Within PBEsol, silver(I) carbonate (Ag₂CO₃) in P2₁/m (biaxially strained by +1.5% in the (010) plane, cell otherwise fixed) is found to have a lowest zone-centre optic mode frequency (negative when imaginary) of 12.89 1/cm.
Within r2SCAN, SrCa₃Mg₆Ga₂ in R3m is found to have a lowest zone-centre optic mode frequency (negative when imaginary) of 65.42 1/cm.